DFT results

Within revPBE+D3, TiNiSb in F-43m is found to have an enthalpy of formation of -0.54 eV per atom.
tetragonal barium metatitanate in P4mm was studied in revPBE, where its enthalpy of formation equals -2.93 eV per atom. In the lab, BaTiO3 (P4mm) shows a formation enthalpy of -3.424 eV/atom.
Within rev-vdW-DF2, half-Heusler HfPdSn in F-43m is found to have an enthalpy of formation of -0.72 eV per atom.
rhombohedral tetraboron carbide in R-3m was studied in r2SCAN+rVV10, where its enthalpy of formation equals -0.05 eV per atom. When it is measured, the formation enthalpy is -17.1 kcal/mol (298 K).
smithsonite (zinc(II) carbonate) was studied in B3LYP, where its enthalpy of formation equals -1.53 eV per atom. In experiments on it, the formation enthalpy is -812.78 kJ/mol (smithsonite, 298 K).
Heusler Ni2HfGa (with r2SCAN cell and atomic positions) was studied in RPA, where its enthalpy of formation equals -0.55 eV per atom.
Li2Pd3B in P4332 was studied in vdW-DF3-opt2, where its enthalpy of formation equals -0.45 eV per atom.
Within DFT-PBE, monoclinic Zn2MoO4(TeO3) in P2_1 is found to have an enthalpy of formation of -1.55 eV per atom.